At the r2SCAN on r2SCAN+rVV10 geometries level, a surface Al atom (bonded to 3 O, and to Cl of the adsorbate; 0.4 Å above the adsorbate-free surface's top heavy atom; Al-O 1.71 to 1.81 Å, Al-adsorbate Cl 2.23 Å) beside intact adsorbed SnCl4 on pristine α-Al$_2$O$_3$(0001) (coverage 0.73 per nm²) (remark: partly dissociated, with a bond stretched by over 18%; at best metastable, as a reacted form is lower) shows a Bader charge of Al (ground state) of 2.47 e and a Bader charge of Al (with the core hole, counting its charge) of 2.88 e.
At the r2SCAN on r2SCAN+rVV10 geometries level, an Al atom (bonded to C and 2 Cl, and to O of the surface) of intact adsorbed AlMeCl2 on α-cristobalite SiO$_2$(101) surface with 2.4 OSi(CH3)3 and 2.4 OH groups per nm² (coverage 0.61 per nm²) (remark: one of several forms of this termination) shows a Bader charge of Al (ground state) of 2.36 e, a Bader charge of Al (with the core hole, counting its charge) of 2.52 e and an adsorbate's gain of Bader electrons with the core hole (which overstates the charge transfer) of 0.16.
At the r2SCAN on r2SCAN+rVV10 geometries level, a surface Al atom (bonded to 8 Al, and to Co of the adsorbate; 0.2 Å above the adsorbate-free surface's top heavy atom) beside the adsorbed product of the step CoCp2 → Co(C5H5)* + C5H5* on pristine Al(111) (coverage 0.91 per nm²) (remark: the product may have lower forms) shows a Bader charge of Al (ground state) of 0.54 e and a Bader charge of Al (with the core hole, counting its charge) of -0.83 e.